| Compound | System | Functional | Remark | Static permittivity perpendicular to c (at fixed strain) | Static permittivity along c (at fixed strain) |
|---|---|---|---|---|---|
| wurtzite-structure ZnO | (0001) growth plane, +3% biaxial strain | LDA | not checked against measurements | 10.02 | 10.90 |